With r²SCAN+SOC, we obtain for monoclinic Ag$_{6}$Al (space group C2/m, monoclinic) a density of states within about 0.4 eV of the Fermi level of 0.260 states/eV per atom.
Calculations on As substituting for Se (site 3 of 4) in MgZn2SSe2 (space group Cm) (1 in 8) with AK13 (remark: doubtful: the moment doesn't fit the electron count, so bands are partly filled on this k-mesh) yield a net spin moment of the cell of 0.777 μB and a largest spin moment on one atom of 0.240 μB.